Calculated properties

ordered Al0.25In0.75 [I4/mmm] / rSCAN (remark: doubtful: the cell and its end members may not have kept one structure) / mixing energy relative to In and Al in the I4/mmm structure 136.4 meV/atom